Ti7NiSi8 (space group Pm) by DFT-LDA (remark: doubtful: it includes the strain energy of another functional's geometry) => formation energy -0.71 eV per atom